Simulation summary

With GFN1-xTB (tight binding), we obtain for CSi₃ in P-4m2 (at a (001) biaxial strain of +1.2%) a density of states within about 0.4 eV of the Fermi level of 0.194 states/eV per atom.